Calculated properties

Cu2Ni5Hf2 in #12 by DFT (r2SCAN) -> Drude plasma frequency 3.56 eV, rms band velocity at the Fermi level 3.35 ×10⁵ m/s, ρλ 14.2 ×10⁻¹⁶ Ω m², min. plasma freq. 2.42 eV, ωp,max 4.27 eV, product of resistivity and electron mean free path along the most favourable axis 10.2 ×10⁻¹⁶ Ω m²
AlAu5Sc4 in #123 by DFT (r2SCAN) -> Drude plasma frequency 4.98 eV, rms band velocity at the Fermi level 5.64 ×10⁵ m/s, ρλ 11.8 ×10⁻¹⁶ Ω m², min. plasma freq. 4.21 eV, ωp,max 5.33 eV, product of resistivity and electron mean free path along the most favourable axis 10.6 ×10⁻¹⁶ Ω m²